HfPtIn in P-62c by r2SCAN -> d$_{NN}$(Pt–In) 2.70 Å, d$_{NN}$(Hf–Pt) 2.85 Å
Er$_3$Ru$_4$Si$_{12}$ in Cmce by r2SCAN -> d$_{NN}$(Ru–Si) 2.31 Å, d$_{NN}$(Er–Si) 2.95 Å
C$_{12}$H$_{17}$ClN$_4$O in P$\bar{1}$ by r2SCAN+rVV10 -> d$_{NN}$(H–N) 1.02 Å, d$_{NN}$(C–H) 1.09 Å, d$_{NN}$(C–O) 1.23 Å, d$_{NN}$(C–N) 1.30 Å, smallest carbon–carbon separation d$_{min}$ 1.41 Å, d$_{NN}$(C–Cl) 1.75 Å
Ca2AcRuO6 in Pc by r2SCAN -> d$_{NN}$(Ru–O) 1.95 Å, d$_{NN}$(Ca–O) 2.24 Å, d$_{NN}$(Ac–O) 2.47 Å
AsTe in I4/mmm by r2SCAN+rVV10 -> smallest arsenic–arsenic separation d$_{min}$ 2.46 Å, d$_{NN}$(As–Te) 2.97 Å
Hg$_3$I$_2$Te$_2$ in C2/c by r2SCAN+rVV10 -> d$_{NN}$(Hg–Te) 2.70 Å, d$_{NN}$(Hg–I) 3.02 Å
BLiO$_6$Si$_2$ in Ibam by r2SCAN -> d$_{NN}$(B–O) 1.47 Å, d$_{NN}$(Si–O) 1.61 Å, d$_{NN}$(Li–O) 1.97 Å
Ca$_2$CuNi$_2$ in Immm by r2SCAN -> d$_{NN}$(Ni–Cu) 2.44 Å, d$_{NN}$(Ca–Ni) 2.93 Å
Ag$_2$Ca$_3$P$_4$Sn$_2$ in P$\bar{3}$m1 by r2SCAN+rVV10 -> d$_{NN}$(Ag–P) 2.42 Å, d$_{NN}$(Sn–P) 2.77 Å, d$_{NN}$(Ca–P) 2.97 Å
BaCl$_6$CsIn in P$\bar{3}$1c by r2SCAN+rVV10 -> d$_{NN}$(In–Cl) 2.53 Å, d$_{NN}$(Ba–Cl) 3.07 Å, d$_{NN}$(Cs–Cl) 3.40 Å
La$_3$Ni$_2$PtSn$_3$ in P$\bar{6}$2m by r2SCAN -> d$_{NN}$(Pt–Sn) 2.84 Å, d$_{NN}$(Ni–Sn) 2.85 Å, d$_{NN}$(La–Ni) 3.08 Å
Ge$_4$Hf$_2$Zn in Cmcm by r2SCAN -> smallest germanium–germanium separation d$_{min}$ 2.59 Å, d$_{NN}$(Zn–Ge) 2.62 Å, d$_{NN}$(Hf–Ge) 2.76 Å
Cs$_2$F$_8$Ru in C2/m by r2SCAN -> d$_{NN}$(Ru–F) 1.86 Å, smallest fluorine–fluorine separation d$_{min}$ 1.97 Å, d$_{NN}$(Cs–F) 2.91 Å
Ga2Te2S in Cc by r2SCAN+rVV10 -> d$_{NN}$(Ga–S) 2.23 Å, d$_{NN}$(Ga–Te) 2.64 Å
C9H9Br3N2O3 in P-1 by r2SCAN+rVV10 -> d$_{NN}$(H–N) 1.01 Å, d$_{NN}$(C–H) 1.09 Å, d$_{NN}$(C–O) 1.21 Å, d$_{NN}$(C–N) 1.34 Å, smallest carbon–carbon separation d$_{min}$ 1.39 Å, d$_{NN}$(C–Br) 1.86 Å
Ti8In4CN3 in P-3m1 by r2SCAN -> d$_{NN}$(Ti–N) 2.09 Å, d$_{NN}$(Ti–C) 2.11 Å, d$_{NN}$(Ti–In) 2.98 Å